Calculated properties

crystal; system; method; remark; Rice-Wang change in the work of separation per antisite atom (negative if embrittling) (antisite atom on the TiN fracture surface) [eV]
Cu-for-Al substitution at the coincidence-site-lattice interface of θ-CuAl₂(001) (Al-terminated) and TiN(001); one antisite atom per 0.72 nm², matched at 1:4 surface cells, rotated by 0°, TiN strained by 0.3% and 0.3%; RPBE; "the same calculation in r2SCAN missed its lab check; an idealized interface, with no sites tried inside the TiN"; 2.46